Calculated properties

Formula	Space group	Case	Method	Remark	Result
sinoite (Si2N2O)	-	oxygen divacancy (v(O)–v(O)), charge +1, spin 1/2, about Cs symmetry, nucleus: N with 3 Si at 1.69 to 1.78 Å, 1.69 Å from the atom with the most spin, mean of 2 alike	hybrid DFT (HSE06)	this charge is never the stable one	isotropic ¹⁴N hyperfine coupling a 13.0 MHz; axial ¹⁴N hyperfine coupling b (A∥ = a + 2b) 3.12 MHz; quadrupole coupling eQVzz/h of ¹⁴N -2.20 MHz; field-gradient asymmetry η 0.13; net spin on the atom (in its Voronoi cell) 0.059 electrons; net s spin on the atom (in its PAW sphere) 0.005 electrons
beta-Si3N4	P63/m	antimony at the nitrogen position, charge +1, spin 1/2, on the N site with 3 Si at a mean 1.74 Å, about Cs symmetry, nucleus: N with 3 Si at 1.72 to 1.76 Å, 2.87 Å from the atom with the most spin, mean of 2 alike	r²SCAN on HSE06 geometries	this charge is never the stable one; in a test radical the isotropic part was over 25% off the all-electron value	isotropic ¹⁴N hyperfine coupling a 13.5 MHz; axial ¹⁴N hyperfine coupling b (A∥ = a + 2b) 2.88 MHz